Calculated properties

According to LC-ωPBE-D3(BJ)/SMD//B3LYP-D4 with no outer waters, the binding of C6H6O3 to [MoO4]²⁻ in water to give [MoO3(C6H5O3)(OH)]²⁻ (ligand, in any protonation state: maltolate) (remark: not checked against measurements, and ωB97M-V/SMD's mean absolute error on binding constants is 9.3 log units) has a log10 of the equilibrium constant at 25 °C of -7.3.
According to rev-vdW-DF2, the reaction Rh(CH2CHCHCH2)* + O* → Rh(CH2CHCHCH)* + OH* on Rh(100) has a C-H distance in the transition state (breaking bond) of 1.40 Å, a H-O distance in the transition state (forming bond) of 1.20 Å, a magnitude of the transition state's imaginary frequency (rigid slab) of 1368 cm-1, a net Bader charge on the adsorbate in the transition state of -0.64 e and a zero-point correction to the forward barrier of -0.15 eV.
According to r2SCAN on HSE06 geometries, a pair made of the fluorine interstitial and titanium incorporated on the silicon sublattice in 4H-carborundum (space group P63mc, hexagonal) (4H polytype, charge 0, spin 1/2, on the quasi-cubic site of Si, about Cs symmetry, nucleus: C with 4 Si at 1.88 to 1.90 Å, 5.05 Å from the atom with the most spin) (remark: this charge is never the stable one) has a net spin on the atom (in its Voronoi cell) of 0.011 electrons.
According to r2SCAN on HSE06 geometries, interstitial Ni in alpha-Al2O3 (space group R-3c) (charge +3, spin 1/2, about Ci symmetry, nucleus: Ni with 6 O at 1.85 to 1.98 Å and 2 Al at 2.27 to 2.28 Å, part of the defect and with the most spin) (remark: not checked against measurements) has a quadrupole coupling eQVzz/h of ⁶¹Ni of -43.1 MHz.
According to B2GP-PLYP-D3(BJ)//ωB97X-D3(BJ), the gas-phase dissociation TaCl4(Me-amd) → TaCl3(Me-amd) + Cl (Me-amd: N,N'-dimethylacetamidinato) (remark: not checked against measurements) has a bond dissociation energy at 0 K of 4.01 eV.
According to r2SCAN+rVV10, perovskite-phase BaTiO3 with 2 neodymium substituted for barium and 1 barium vacancy for every 8 formula units (lowest-energy configuration found, zero stress, space group P4mm, pseudocubic axes with a ≤ b ≤ c) (remark: not checked against measurements; includes local shifts around the defects) has a mean polar displacement of Ti along a of 0.000 Å, a mean polar displacement of Ti along b of 0.000 Å and a mean polar displacement of Ti along c of 0.143 Å.
According to TASK on r2SCAN geometries, InN:Te (P6₃mc) with [Te] = 4.5×10²⁰ cm⁻³ (1.39% of N sites) (neutral dopants arranged periodically, fixed undoped r2SCAN cell, without spin-orbit interaction) (remark: not checked against measurements) has a Fermi level above the conduction band edge (undoped host with as many electrons in rigid bands) of 1.173 eV and a density of states at the Fermi level (undoped host with as many electrons in rigid bands) of 9.7e+20 per eV per cm³.
According to HISS, an interface-adjacent O vacancy for o-HfO2(100) on a-SiO2 (distance to interface 1 = 1.9 Å, in a-SiO2, Si coordination number 2) (remark: one site in one model; the defect moves or rebonds away from this site; not converged with the cell's size; the same calculation in HSE06 missed its lab check) has a transition level above valence band of orthorhombic HfO2 (+2/0) of 2.89 eV.
At the r2SCAN+rVV10 level, charge-compensated Lu-doped tetragonal Hf0.5Zr0.5O2 (P42/nmc) with Lu on 6.25% of cation sites and vacancies on 1.56% of O sites (epitaxially strained to the (001) plane of the polar phase at 0% biaxial strain, in its own lowest-energy orientation, single Hf15Zr15Lu2O63 SQS) (remark: this method missed its lab check; the tetragonal cell is distorted, and is tetragonal only on average) shows an energy relative to the polar Pca21 film of 33.0 meV per formula unit.
At the rev-vdW-DF2 level, a bilayer of GaSe-type In2SSe (S-In-In-Se from the bottom) midway between AbbA BaaB and AbbA CbbC stacking (sites lettered from the bottom, anions in capitals) (remark: not checked against measurements) shows an electrostatic potential step (vacuum above minus below) of 411.3 mV.
At the HSE06 on r2SCAN geometries level, BAs (F-43m) at 6.25% Si occupancy of the B site (2.3×10²¹ Si atoms per cm³) (neutral dopants arranged periodically, fixed undoped r2SCAN cell, without spin-orbit interaction) (remark: not checked against measurements) shows a Fermi level above the conduction band edge (undoped host with as many electrons in rigid bands) of 0.450 eV and a density of states at the Fermi level (undoped host with as many electrons in rigid bands) of 9.2e+21 per eV per cm³.
According to RPBE//rev-vdW-DF2, the reaction Ru(Me-amd)2(CO)2* → Ru(Me-amd)(CO)2* + Me-amd* on Ru(10-15) precovered with 5.9 Al per nm² (1.69 nm² cell, Me-amd: N,N'-dimethylacetamidinate) (remark: DFT didn't follow the whole path; it binds differently on the clean surface) has an energy of the transition state less that on the clean surface, both relative to the gas of 0.80 eV.